| Crystal | Space group | System | Functional | Average displacement of first-nearest-neighbor atoms away from the defect site [Å] | Largest displacement of a host atom [Å] |
|---|---|---|---|---|---|
| Ta3NbO10 | Amm2 | neutral O vacancy (site 1 of 6), 28-atom cell | GGA-PBE | -0.164 | 0.191 |